DFT results

formula	space group	system	method	result
P63mc MoN(10-11) on Im-3m Nb(110)	-	-	r2SCAN+rVV10	work of separation 4.62 J/m²; shortest distance across 1.98 Å; contact potential -0.761 eV
In3O2Sr7	Cmmm	(110) face	r²SCAN	work function 2.41 eV
film of BiOCl(001) [P4/nmm] on AuBr(001) [P4_2/ncm]	-	-	r2SCAN+rVV10 with HSE06 band edges	valence offset (film less substrate) -2.36 eV; conduction offset (film less substrate) -1.50 eV
film of Li2Te(110) [Fm-3m] on Ca3PN(110) [Pm-3m]	-	-	r2SCAN+rVV10 with HSE06 band edges	valence offset (film less substrate) -1.72 eV; conduction offset (film less substrate) -0.419 eV